Calculated properties

polar orthorhombic (Pca21) Hf0.75Zr0.25O2 with Mg on 3.12% of the cation sites and compensating vacancies on 1.56% of the O sites, stress-free, one quasi-random Hf23Zr8MgO63 cell, lowest unconstrained path found for polarization reversal in 32 formula units
functional: HSE06 on r²SCAN+rVV10 geometries
calculated bandgap (at the transition state): 5.48 eV

polar orthorhombic (Pca21) HfO2 with Tb on 6.25% of the cation sites and compensating vacancies on 1.56% of the O sites, stress-free, one quasi-random Hf30Tb2O63 cell, uniform polarization reversal through the tetragonal structure
functional: HSE06 on r²SCAN+rVV10 geometries
remark: the tetragonal structure is distorted; 4f levels left out
calculated bandgap (at the transition state): 5.44 eV